Calculations on a Ga atom (bonded to 4 O at 1.80 to 1.91 Å) (the higher in coupling of 2 such) in a-InGaZnO (In:Ga:Zn = 2:3:1) (defect-free, melt-quenched sample 4) with LAK on r²SCAN geometries (remark: such values missed their lab check; a learned potential made the glass) yield a ⁷¹Ga NMR quadrupolar coupling parameter C_Q of -11.7 MHz.
With r²SCAN ΔSCF on r²SCAN+rVV10 geometries, we obtain for a surface O atom (bonded to 5 La; 3.3 Å below the adsorbate-free surface's top heavy atom) beside the adsorbed product of the step O-Zr(NEtMe)3* + H2O → O-Zr(NEtMe)2(OH)* + HNEtMe (earlier: Zr(NEtMe)4 binds at O-H and loses NEtMe as HNEtMe) on hydroxylated h-La2O3(0001) with 10.0 OH nm⁻² (adsorbate coverage of 0.83 per nm²) (remark: its lab check passed, but had no case like this; one of several forms of this termination; the surface is metastable, as it has a lower form; the substrate's O line converged slowly; the product may have lower forms; a little less sure, as it converged slowly) an O 1s CLS relative to the substrate component of -0.43 eV and a screening component of the substrate-referenced oxygen 1s binding-energy shift of -0.15 eV.
With DD-r²SCAN, we obtain for Sc replacing Si in sinoite (disilicon dinitride oxide) (total magnetic moment 1 μB for q = 0 and 0 μB for q = -1) (remark: such values missed their lab check) a vertical luminescence energy for conduction-band electron capture, initial defect charge 0 of 5.03 eV, a vertical optical transition energy for electron ionization at q = -1 of 7.39 eV, an E_em for hole capture at q = -1 (vertical, if radiative) of 0.66 eV and a vertical valence-band-to-defect transition energy, initial charge 0 of 3.02 eV.
With optB86b-vdW on r²SCAN geometries, we obtain for Y replacing Al in AlOs in #221 (rich limits from the elemental reference phases or the onset of spontaneous vacancy formation, neglecting secondary compound phases) (remark: not checked against measurements) a solution energy of Y under Os-rich conditions, relative to bulk Y of 1.06 eV and a solution energy of Y under Al-rich conditions, relative to bulk Y of 1.80 eV.
With RPBE, we obtain for S diffusion along the Σ11 (332)[1-10] symmetric tilt grain boundary in fcc Cu (remark: the same calculation in r2SCAN missed its lab check) an E_segr vs the solute in its ground-state site in bulk Cu (<0 = bound) of -0.58 eV.
With r²SCAN, we obtain for a Si dangling bond (backed by three O) with added H near the interface of SiO2 on Si0.5Ge0.5(001) strained to Si (a-SiO2 side of interface 2, d = 3.2 Å) (remark: one site in one model; a lower structure may be missing; the same calculation in HSE06 missed its lab check) an E_b (>0 bound) vs. interstitial H at 5.4 Å in a-SiO2, E_F = E_VBM(Si0.5Ge0.5) of 3.44 eV, an E_b,H (positive if bound) w.r.t. interstitial H 5.4 Å into amorphous SiO2 at E_F = Si0.5Ge0.5 mid-gap of 3.62 eV and a H passivation (binding) energy vs. interstitial H at 5.4 Å depth in amorphous SiO2, E_C − E_F = 0 in Si0.5Ge0.5, positive if bound of 3.42 eV.
Calculations on the reaction SiH3Cl* → SiH3* + Cl* on Ni-terminated δ-Ni2Si(100) (axes b < a < c) precovered with 2.9 CH2CHCH2 per nm² (1.05 nm² cell) with r²SCAN+rVV10//rev-vdW-DF2 (remark: the same calculation in rev-vdW-DF2 missed its lab check on clean surfaces' barriers; the layer rearranges into a higher form than its reference, and a lower one may exist; the barrier may be too high, as the path starts above the reactants' lowest state; the barrier may be too low, as DFT didn't follow the whole path) yield an energy barrier for the surface reaction from the adsorbed initial state of 0.81 eV and a reverse activation barrier from the separately adsorbed products of 1.32 eV.
Calculations on a Ga atom (bonded to 4 O; 3.75 Å from the defect) at an O vacancy with one H 3.2 Å away (charge -1; as H on metal; the missing O was bonded to 3 Ga; the metals nearest to the vacant site are Ga at 1.6 Å, In at 1.8 Å, Ga at 2.1 Å, Ga at 3.1 Å and Ga at 3.4 Å) in amorphous InGaO_x (In/Ga = 1/5) with r²SCAN (remark: such values missed their lab check; a learned potential made the glass; metals trap two of the electrons, and in HSE06 such forms are almost never as stable as charge +1; the sign means little, as η is near 1) yield a ⁷¹Ga NMR quadrupolar coupling parameter C_Q of 17.6 MHz and a quadrupolar asymmetry of 0.99.
Calculations on the dissociative (e,2e) ionization of gas-phase TaF5(OH2) to H2O⁺ and neutral TaF5 with CCSD(T)//ωB97X-D3(BJ) (remark: not checked against measurements) yield a thermochemical threshold at 0 K of 13.45 eV.
With HSE06, we obtain for Ga replacing Si complexed with Cu at an interstitial site in alpha-quartz silicon(IV) oxide (charge -1, spin 1/2, about C1 symmetry, nucleus: O with 2 Si at 1.62 Å, 3.0 Å from the atom with the most spin) (remark: this charge is never the stable one) a ¹⁷O HFC principal value A_ii (lowest in magnitude) of -16.0 MHz, a principal component of A(¹⁷O) with the second-largest magnitude of -16.1 MHz, a ¹⁷O A-tensor eigenvalue of largest magnitude of -21.6 MHz and an A_iso^core(¹⁷O) of 1.00 MHz.
Calculations on an H atom (of a hydroxyl; nearest O at 0.974 and 2.22 Å; its O has Ga at 1.87 Å (which has 4 O), Zn at 2.08 Å (4 O), Zn at 2.20 Å (4 O)) at interstitial H (charge +1; as a hydroxyl; nearest metals Zn at 2.5 Å, Ga at 2.5 Å, Zn at 2.6 Å, Zn at 2.9 Å and Zn at 3.1 Å) in amorphous GaZnO_x (Ga/Zn = 1/2) with r²SCAN (remark: such values missed their lab check, which had only other elements; a learned potential made the glass) yield a ²H QCC (C_Q) of 0.275 MHz and a quadrupolar asymmetry of 0.01.
With r²SCAN, we obtain for a •N≡Al2Ga dangling bond with an added F, near the interface of SiO2 on polar-face Al0.25Ga0.75N (1.0 Å into the Al0.25Ga0.75N from its (000-1) nitrogen-face interface with SiO2 (interface 2)) (remark: one site in one model; the site was built around H, so may be tight; a lower structure may be missing; the passivant doesn't stay bonded at the defect; the defect moves or rebonds away from this site; not checked against measurements) a binding energy of F (positive for bound) referenced to the F interstitial 4.8 Å deep in Al0.25Ga0.75N, E_F at midgap of Al0.25Ga0.75N of 0.83 eV and an energy to release F into an interstitial site 4.8 Å into Al0.25Ga0.75N, Fermi level at the Al0.25Ga0.75N conduction-band minimum of 0.50 eV.